r²SCAN run on V4CuGa3 intermetallic (P-4m2) finished: E_f = -0.23 eV atom⁻¹
r²SCANh run on marcasite sodium hyperoxide finished: calculated energy band gap = 2.03 eV
GGA-PBEsol run on ScHf2O6 (P-62m) finished: magnetization M = 0.00 μ_B/atom
r²SCAN run on chromium nickel carbide (Cr3Ni3C) (Fd-3m) finished: mass density = 7.48 g/cm3, formation energy with respect to competing phases = 62 meV per atom, cohesive energy (E_coh) = 4.52 eV atom⁻¹, DOS at the Fermi level = 0.90 per eV per atom
r²SCAN+rVV10 run on Bi2NiSiS6 (P1) finished: volume per atom = 23.3 Å³ per atom
r²SCAN+U run on CoGaNbO6 (Pna21) finished: E_f = -2.00 eV atom⁻¹
r²SCAN+rVV10 run on magnesium metavanadate (MgV2O6) (C2/m) finished: E_f = -2.72 eV atom⁻¹; vs experiment: formation enthalpy = -2.5353 eV/atom (298 K)
r²SCAN run on TiCrRuSi (F-43m) finished: maximum local magnetic moment = 2.10 μ_B, magnetization = 0.44 T, abs(P(EF)) = 100 %, ferromagnetic stabilization energy relative to the lowest competing magnetic order = 20 meV per magnetic atom
r²SCAN run on Ru6Si (Amm2) finished: E_f = -0.12 eV atom⁻¹
r²SCAN run on Cr3Ni3Pd intermetallic (I4mm) finished: mass density = 8.43 g/cm3, formation energy with respect to competing phases = 39 meV per atom, cohesive energy (E_coh) = 4.08 eV atom⁻¹, DOS at the Fermi level = 0.85 per eV per atom
r²SCAN+U run on CrP2O7 (P21/c) finished: E_f = -2.30 eV atom⁻¹
r²SCAN+rVV10 run on Sb3Te5 (C2/m) finished: mass density = 6.36 g/cm3, formation energy with respect to competing phases = 2 meV per atom, DOS at the Fermi level = 0.01 per eV per atom
r²SCAN run on NbOF (R-3) finished: mass density = 5.03 g/cm3, formation energy with respect to competing phases = 80 meV per atom, cohesive energy (E_coh) = 6.15 eV atom⁻¹, DOS at the Fermi level = 0.33 per eV per atom
HSE run on zinc indium ruthenium oxide (Zn2InRuO6) (R3) finished: calculated lowest direct bandgap = 2.45 eV
r²SCAN run on MnNi2Al3 (P-3m1) finished: shear modulus G = 56 GPa, Young's modulus E = 148 GPa
r²SCAN+rVV10 run on aluminum orthophosphate (AlPO4) (P42/m) finished: shear modulus G = 20 GPa, Young's modulus E = 52 GPa; vs experiment: AlPO4 (berlinite, P3121): shear modulus = 33 GPa (single crystal, 298 K, isotropic average)